PET-OMat-S (machine-learned potential) run on C3Si7 (Cm, #8), (001) plane strained biaxially by +0.8% finished: strain energy = 1.310 meV per atom, mean in-plane stress (negative in compression) = 1.954 GPa
mBEEF run on Ti2TaAl (P4/mmm, #123) finished: DOS near E_F (about ±0.2 eV) = 0.976 states/eV per atom, mean magnitude of the group velocity on the Fermi surface = 3.612 10⁵ m/s
MACE-MPA-0 (machine-learned potential) run on MgRuNi2C (P4/mmm, #123) (remark: without LO-TO splitting) finished: maximum zone-center phonon frequency (no LO-TO splitting) = 454 cm-1
DFT-HSE06 run on NbMo4Co (F-43m, #216) (remark: not the ground state) finished: DOS near E_F (about ±0.2 eV) = 0.515 states/eV per atom, spin polarization near the Fermi level = 3.80 %, max. atomic spin moment m_s = 2.599 μ_B
DFT-PBEsol run on galena (PbS) (Fm-3m, #225), +1% equibiaxial strain in (110), other strain components zero finished: theoretical smallest valence-to-conduction band gap at the same k-point = 0.263 eV; vs measured: unstrained PbS (rocksalt, Fm-3m): smallest direct gap 0.41 eV (300 K)
MACE-MPA-0 (machine-learned potential) run on Be2SnGeBi4 (I-4) finished: formation energy from the elements = 0.23 eV atom⁻¹
PET-OMat-S (machine-learned potential) run on Ca2Pd3As (R-3m, #166) finished: lowest zone-center optical phonon frequency (negative if imaginary) = 70.78 cm-1
DFT-r2SCAN run on ScRh4In3 (R-3m, #166) finished: single-crystal elastic constant C33 = 297.0 GPa, single-crystal elastic constant C44 = 50.88 GPa, Poisson's ratio from the Hill-averaged bulk and shear moduli = 0.341, isotropic aggregate V_P = 4.943 km s⁻¹, transverse elastic wave velocity in the polycrystal = 2.430 km s⁻¹, θ_D from the mean sound velocity = 319.8 K
TPSSh run on double perovskite Sr2AlTaO6, uniaxially strained by -2% along [110] finished: theoretical smallest valence-to-conduction band gap at the same k-point = 4.465 eV, median optical transition energy = 10.45 eV
DFT-r2SCAN run on VGe2 (Fddd, #70) finished: formation energy from the elements = -0.09 eV atom⁻¹
SevenNet-l3i5 (machine-learned potential) run on Mo2Fe3Ni4 (C2/m, #12) (remark: without LO-TO splitting) finished: maximum zone-center phonon frequency (no LO-TO splitting) = 254 cm-1
DFT (LDA) run on C18H4F4N4S4 (P-1) (remark: doubtful) finished: electron effective mass m* = 2.88 m_0
DFT-PBEsol run on Ca4As2HBr (R-3m, #166), ordered R-3m structure with 40% unlike-atom pairs finished: cell volume per atom = 24.5 Å3/atom
DFT-HSE06 run on In2Si2O7 (C2/m), -1.6% uniaxial strain along [001] finished: theoretical smallest valence-to-conduction band gap at the same k-point = 4.803 eV, strain energy = 1.654 meV per atom, σ (uniaxial, tension positive) = -2.511 GPa
MS2 run on K2PbSnGeSe4 (Cm) (remark: doubtful: it includes the strain energy of another functional's geometry) finished: formation energy from the elements = -0.70 eV atom⁻¹
DFT-r2SCAN run on Nb (Pm-3n, #223) finished: bulk modulus K = 170 GPa; vs measured: Nb (bcc, Im-3m): bulk modulus 170.3 GPa (polycrystal, 298 K)